Simulation summary

formula  symmetry  theory  result
hexagonal GST-225  P-3m1, trigonal  r2SCAN+D4  magnetic moment 0.0 Bohr magnetons per atom
(001) K2ZnV2O7 surface  P-421m, tetragonal  r2SCAN+rVV10  IP 4.5 eV